Relaxed structures from a DFT study of these cases, among others:
- a bilayer of GaSe-type Ga2SSe (S-Ga-Ga-Se from the bottom) on GaS in AbbA BaaB stacking; sites lettered from the bottom, anions in capitals, strained to a common lattice
- a bilayer of GaSe-type Ga2SSe (S-Ga-Ga-Se from the bottom) on GaS in AbbA CbbC stacking; sites lettered from the bottom, anions in capitals, strained to a common lattice
- a bilayer of GaSe-type Ga2SSe (S-Ga-Ga-Se from the bottom) on GaS midway between AbbA BaaB and AbbA CbbC stacking; sites lettered from the bottom, anions in capitals, strained to a common lattice
- a bilayer of GaSe-type Ga2SSe (S-Ga-Ga-Se from the bottom) on GaS in AbbA AccA stacking; sites lettered from the bottom, anions in capitals, strained to a common lattice
- a bilayer of GaSe-type Ga2SSe (S-Ga-Ga-Se from the bottom) on GaS sliding from AbbA BaaB to AbbA CbbC stacking; sites lettered from the bottom, anions in capitals, strained to a common lattice
- a bilayer of GaSe-type Ga2SSe (S-Ga-Ga-Se from the bottom) on GaS with its upper layer shifted 1/6 of the cell's long diagonal from AbbA AccA stacking; sites lettered from the bottom, anions in capitals, strained to a common lattice
- a bilayer of GaSe-type Ga2SSe (S-Ga-Ga-Se from the bottom) on GaS with its upper layer shifted 5/12 of the cell's long diagonal from AbbA AccA stacking; sites lettered from the bottom, anions in capitals, strained to a common lattice
- a bilayer of GaSe-type Ga2SSe (S-Ga-Ga-Se from the bottom) on GaS with its upper layer shifted 7/12 of the cell's long diagonal from AbbA AccA stacking; sites lettered from the bottom, anions in capitals, strained to a common lattice

They can include metastable forms, forms that only their symmetry keeps from distorting, and reference structures, such as a clean host or a free molecule. Many lattices were held, and may come from another functional.

A free-standing sheet (4 Ga, 3 S and 1 Se atoms), relaxed in r2SCAN+rVV10:
8
Lattice="3.1336 -1.8092 0 3.1336 1.8092 0 0 0 27" pbc="T T F"
S 0 0 6.955
Ga 2.089 0 8.012
Ga 2.089 0 10.451
S 0 0 11.508
S 0 0 15.332
Ga 4.178 0 16.39
Ga 4.178 0 18.822
Se 0 0 20.045

A free-standing sheet (4 Ga, 3 S and 1 Se atoms), relaxed in r2SCAN+rVV10 with the layers' lateral shift held:
8
Lattice="3.1336 -1.8092 0 3.1336 1.8092 0 0 0 27" pbc="T T F"
S 0.009 0 7.095
Ga 2.098 0 8.152
Ga 2.082 0 10.591
S 6.257 0 11.647
S 1.056 0 15.193
Ga 5.231 0 16.25
Ga 5.213 0 18.683
Se 1.034 0 19.905

A free-standing sheet (4 Ga, 3 S and 1 Se atoms), relaxed in r2SCAN+rVV10:
8
Lattice="3.1336 -1.8092 0 3.1336 1.8092 0 0 0 27" pbc="T T F"
S 0 0 7.269
Ga 2.089 0 8.326
Ga 2.089 0 10.765
S 0 0 11.82
S 2.089 0 15.02
Ga 0 0 16.076
Ga 0 0 18.509
Se 2.089 0 19.732

A free-standing sheet (4 Ga, 3 S and 1 Se atoms), relaxed in r2SCAN+rVV10 with the layers' lateral shift held:
8
Lattice="3.1336 -1.8092 0 3.1336 1.8092 0 0 0 27" pbc="T T F"
S 6.263 0 7.241
Ga 2.085 0 8.298
Ga 2.093 0 10.737
S 0.005 0 11.793
S 2.607 0 15.047
Ga 0.518 0 16.103
Ga 0.527 0 18.536
Se 2.616 0 19.759

A free-standing sheet (4 Ga, 3 S and 1 Se atoms), relaxed in r2SCAN+rVV10 with the layers' lateral shift held:
8
Lattice="3.1336 -1.8092 0 3.1336 1.8092 0 0 0 27" pbc="T T F"
S 6.266 0 7.218
Ga 2.088 0 8.275
Ga 2.091 0 10.714
S 0 0 11.769
S 3.133 0 15.071
Ga 1.043 0 16.127
Ga 1.046 0 18.56
Se 3.135 0 19.783

A free-standing sheet (4 Ga, 3 S and 1 Se atoms), relaxed in r2SCAN+rVV10 with the layers' lateral shift held:
8
Lattice="3.1336 -1.8092 0 3.1336 1.8092 0 0 0 27" pbc="T T F"
S 0.003 0 7.248
Ga 2.092 0 8.305
Ga 2.088 0 10.744
S 6.263 0 11.8
S 3.66 0 15.041
Ga 1.568 0 16.097
Ga 1.564 0 18.53
Se 3.653 0 19.752

A free-standing sheet (4 Ga, 3 S and 1 Se atoms), relaxed in r2SCAN+rVV10:
8
Lattice="3.1336 -1.8092 0 3.1336 1.8092 0 0 0 27" pbc="T T F"
S 0 0 7.287
Ga 2.089 0 8.344
Ga 2.089 0 10.783
S 0 0 11.838
S 4.178 0 15.002
Ga 2.089 0 16.058
Ga 2.089 0 18.491
Se 4.178 0 19.714

A free-standing sheet (4 Ga, 3 S and 1 Se atoms), relaxed in r2SCAN+rVV10 with the layers' lateral shift held:
8
Lattice="3.1336 -1.8092 0 3.1336 1.8092 0 0 0 27" pbc="T T F"
S 6.259 0 7.094
Ga 2.081 0 8.151
Ga 2.095 0 10.589
S 0.01 0 11.646
S 5.212 0 15.194
Ga 3.127 0 16.251
Ga 3.142 0 18.684
Se 5.231 0 19.907

A free-standing sheet (4 Ga, 3 S and 1 Se atoms), relaxed in rev-vdW-DF2:
8
Lattice="3.1562 -1.8223 0 3.1562 1.8223 0 0 0 27" pbc="T T F"
S 0 0 6.945
Ga 2.104 0 8.018
Ga 2.104 0 10.473
S 0 0 11.547
S 0 0 15.288
Ga 4.208 0 16.362
Ga 4.208 0 18.812
Se 0 0 20.056

A free-standing sheet (4 Ga, 3 S and 1 Se atoms), relaxed in rev-vdW-DF2 with the layers' lateral shift held:
8
Lattice="3.1562 -1.8223 0 3.1562 1.8223 0 0 0 27" pbc="T T F"
S 0.012 0 7.073
Ga 2.116 0 8.146
Ga 2.094 0 10.601
S 6.299 0 11.675
S 1.066 0 15.16
Ga 5.271 0 16.234
Ga 5.248 0 18.683
Se 1.04 0 19.927

A free-standing sheet (4 Ga, 3 S and 1 Se atoms), relaxed in rev-vdW-DF2:
8
Lattice="3.1562 -1.8223 0 3.1562 1.8223 0 0 0 27" pbc="T T F"
S 0 0 7.242
Ga 2.104 0 8.315
Ga 2.104 0 10.77
S 0 0 11.843
S 2.104 0 14.991
Ga 0 0 16.065
Ga 0 0 18.514
Se 2.104 0 19.758

A free-standing sheet (4 Ga, 3 S and 1 Se atoms), relaxed in rev-vdW-DF2 with the layers' lateral shift held:
8
Lattice="3.1562 -1.8223 0 3.1562 1.8223 0 0 0 27" pbc="T T F"
S 6.307 0 7.218
Ga 2.098 0 8.29
Ga 2.11 0 10.745
S 0.006 0 11.819
S 2.624 0 15.016
Ga 0.52 0 16.09
Ga 0.532 0 18.539
Se 2.636 0 19.783

A free-standing sheet (4 Ga, 3 S and 1 Se atoms), relaxed in rev-vdW-DF2 with the layers' lateral shift held:
8
Lattice="3.1562 -1.8223 0 3.1562 1.8223 0 0 0 27" pbc="T T F"
S 6.311 0 7.199
Ga 2.103 0 8.272
Ga 2.107 0 10.727
S 0 0 11.8
S 3.156 0 15.034
Ga 1.049 0 16.108
Ga 1.054 0 18.558
Se 3.158 0 19.802

A free-standing sheet (4 Ga, 3 S and 1 Se atoms), relaxed in rev-vdW-DF2 with the layers' lateral shift held:
8
Lattice="3.1562 -1.8223 0 3.1562 1.8223 0 0 0 27" pbc="T T F"
S 0.004 0 7.237
Ga 2.109 0 8.31
Ga 2.102 0 10.765
S 6.306 0 11.838
S 3.689 0 14.996
Ga 1.581 0 16.07
Ga 1.574 0 18.52
Se 3.678 0 19.764

A free-standing sheet (4 Ga, 3 S and 1 Se atoms), relaxed in rev-vdW-DF2:
8
Lattice="3.1562 -1.8223 0 3.1562 1.8223 0 0 0 27" pbc="T T F"
S 0 0 7.276
Ga 2.104 0 8.349
Ga 2.104 0 10.804
S 0 0 11.877
S 4.208 0 14.958
Ga 2.104 0 16.031
Ga 2.104 0 18.481
Se 4.208 0 19.725

A free-standing sheet (4 Ga, 3 S and 1 Se atoms), relaxed in rev-vdW-DF2 with the layers' lateral shift held:
8
Lattice="3.1562 -1.8223 0 3.1562 1.8223 0 0 0 27" pbc="T T F"
S 6.302 0 7.076
Ga 2.094 0 8.149
Ga 2.112 0 10.604
S 0.013 0 11.677
S 5.247 0 15.157
Ga 3.148 0 16.231
Ga 3.167 0 18.681
Se 5.271 0 19.925

A free-standing sheet (4 Ga, 3 S and 1 Se atoms), relaxed in optB86b-vdW:
8
Lattice="3.1487 -1.8179 0 3.1487 1.8179 0 0 0 27" pbc="T T F"
S 0 0 6.949
Ga 2.099 0 8.024
Ga 2.099 0 10.475
S 0 0 11.552
S 0 0 15.282
Ga 4.198 0 16.36
Ga 4.198 0 18.805
Se 0 0 20.052

A free-standing sheet (4 Ga, 3 S and 1 Se atoms), relaxed in optB86b-vdW with the layers' lateral shift held:
8
Lattice="3.1487 -1.8179 0 3.1487 1.8179 0 0 0 27" pbc="T T F"
S 0.012 0 7.077
Ga 2.112 0 8.153
Ga 2.089 0 10.604
S 6.283 0 11.68
S 1.064 0 15.154
Ga 5.259 0 16.231
Ga 5.235 0 18.677
Se 1.036 0 19.923

A free-standing sheet (4 Ga, 3 S and 1 Se atoms), relaxed in optB86b-vdW:
8
Lattice="3.1487 -1.8179 0 3.1487 1.8179 0 0 0 27" pbc="T T F"
S 0 0 7.243
Ga 2.099 0 8.318
Ga 2.099 0 10.769
S 0 0 11.845
S 2.099 0 14.99
Ga 0 0 16.066
Ga 0 0 18.511
Se 2.099 0 19.758

A free-standing sheet (4 Ga, 3 S and 1 Se atoms), relaxed in optB86b-vdW with the layers' lateral shift held:
8
Lattice="3.1487 -1.8179 0 3.1487 1.8179 0 0 0 27" pbc="T T F"
S 6.292 0 7.218
Ga 2.093 0 8.294
Ga 2.105 0 10.745
S 0.006 0 11.82
S 2.618 0 15.014
Ga 0.519 0 16.09
Ga 0.531 0 18.536
Se 2.63 0 19.783

A free-standing sheet (4 Ga, 3 S and 1 Se atoms), relaxed in optB86b-vdW with the layers' lateral shift held:
8
Lattice="3.1487 -1.8179 0 3.1487 1.8179 0 0 0 27" pbc="T T F"
S 6.296 0 7.199
Ga 2.098 0 8.274
Ga 2.102 0 10.726
S 0 0 11.802
S 3.148 0 15.033
Ga 1.047 0 16.109
Ga 1.051 0 18.555
Se 3.15 0 19.802

A free-standing sheet (4 Ga, 3 S and 1 Se atoms), relaxed in optB86b-vdW with the layers' lateral shift held:
8
Lattice="3.1487 -1.8179 0 3.1487 1.8179 0 0 0 27" pbc="T T F"
S 0.005 0 7.236
Ga 2.104 0 8.311
Ga 2.096 0 10.762
S 6.291 0 11.838
S 3.68 0 14.997
Ga 1.577 0 16.073
Ga 1.57 0 18.518
Se 3.669 0 19.765

A free-standing sheet (4 Ga, 3 S and 1 Se atoms), relaxed in optB86b-vdW:
8
Lattice="3.1487 -1.8179 0 3.1487 1.8179 0 0 0 27" pbc="T T F"
S 0 0 7.272
Ga 2.099 0 8.347
Ga 2.099 0 10.798
S 0 0 11.874
S 4.198 0 14.961
Ga 2.099 0 16.036
Ga 2.099 0 18.482
Se 4.198 0 19.729

A free-standing sheet (4 Ga, 3 S and 1 Se atoms), relaxed in optB86b-vdW with the layers' lateral shift held:
8
Lattice="3.1487 -1.8179 0 3.1487 1.8179 0 0 0 27" pbc="T T F"
S 6.286 0 7.08
Ga 2.088 0 8.155
Ga 2.108 0 10.606
S 0.014 0 11.682
S 5.234 0 15.152
Ga 3.139 0 16.229
Ga 3.16 0 18.674
Se 5.26 0 19.921

A free-standing sheet (4 Ga, 3 S and 1 Se atoms), relaxed in LDA:
8
Lattice="3.0955 -1.7872 0 3.0955 1.7872 0 0 0 27" pbc="T T F"
S 0 0 7.026
Ga 2.064 0 8.088
Ga 2.064 0 10.498
S 0 0 11.562
S 0 0 15.277
Ga 4.127 0 16.341
Ga 4.127 0 18.746
Se 0 0 19.975

A free-standing sheet (4 Ga, 3 S and 1 Se atoms), relaxed in LDA with the layers' lateral shift held:
8
Lattice="3.0955 -1.7872 0 3.0955 1.7872 0 0 0 27" pbc="T T F"
S 0.009 0 7.169
Ga 2.072 0 8.231
Ga 2.056 0 10.641
S 6.181 0 11.705
S 1.041 0 15.134
Ga 5.167 0 16.198
Ga 5.151 0 18.603
Se 1.023 0 19.832

A free-standing sheet (4 Ga, 3 S and 1 Se atoms), relaxed in LDA:
8
Lattice="3.0955 -1.7872 0 3.0955 1.7872 0 0 0 27" pbc="T T F"
S 0 0 7.364
Ga 2.064 0 8.426
Ga 2.064 0 10.838
S 0 0 11.901
S 2.064 0 14.938
Ga 0 0 16.002
Ga 0 0 18.407
Se 2.064 0 19.636

A free-standing sheet (4 Ga, 3 S and 1 Se atoms), relaxed in LDA with the layers' lateral shift held:
8
Lattice="3.0955 -1.7872 0 3.0955 1.7872 0 0 0 27" pbc="T T F"
S 6.186 0 7.33
Ga 2.058 0 8.393
Ga 2.069 0 10.804
S 0.005 0 11.867
S 2.574 0 14.972
Ga 0.51 0 16.036
Ga 0.522 0 18.441
Se 2.585 0 19.67

A free-standing sheet (4 Ga, 3 S and 1 Se atoms), relaxed in LDA with the layers' lateral shift held:
8
Lattice="3.0955 -1.7872 0 3.0955 1.7872 0 0 0 27" pbc="T T F"
S 6.189 0 7.313
Ga 2.062 0 8.375
Ga 2.066 0 10.786
S 0.001 0 11.849
S 3.095 0 14.99
Ga 1.029 0 16.054
Ga 1.034 0 18.458
Se 3.097 0 19.687

A free-standing sheet (4 Ga, 3 S and 1 Se atoms), relaxed in LDA with the layers' lateral shift held:
8
Lattice="3.0955 -1.7872 0 3.0955 1.7872 0 0 0 27" pbc="T T F"
S 0.003 0 7.353
Ga 2.067 0 8.415
Ga 2.062 0 10.826
S 6.186 0 11.89
S 3.617 0 14.95
Ga 1.55 0 16.013
Ga 1.544 0 18.418
Se 3.608 0 19.647

A free-standing sheet (4 Ga, 3 S and 1 Se atoms), relaxed in LDA:
8
Lattice="3.0955 -1.7872 0 3.0955 1.7872 0 0 0 27" pbc="T T F"
S 0 0 7.4
Ga 2.064 0 8.463
Ga 2.064 0 10.874
S 0 0 11.937
S 4.127 0 14.902
Ga 2.064 0 15.966
Ga 2.064 0 18.371
Se 4.127 0 19.6

A free-standing sheet (4 Ga, 3 S and 1 Se atoms), relaxed in LDA with the layers' lateral shift held:
8
Lattice="3.0955 -1.7872 0 3.0955 1.7872 0 0 0 27" pbc="T T F"
S 6.184 0 7.166
Ga 2.057 0 8.228
Ga 2.069 0 10.638
S 0.008 0 11.702
S 5.15 0 15.137
Ga 3.09 0 16.201
Ga 3.102 0 18.606
Se 5.166 0 19.835

A free-standing sheet (4 Ga, 3 S and 1 Se atoms), relaxed in r2SCAN+rVV10 with the layers' lateral shift held:
8
Lattice="3.1336 -1.8092 0 3.1336 1.8092 0 0 0 27" pbc="T T F"
S 3.133 1.801 7.163
Ga 2.088 -0.008 8.22
Ga 2.09 0.006 10.659
S 3.134 -1.799 11.716
S 3.133 0.438 15.124
Ga 1.042 0.442 16.181
Ga 1.046 0.464 18.614
Se 3.135 0.464 19.837
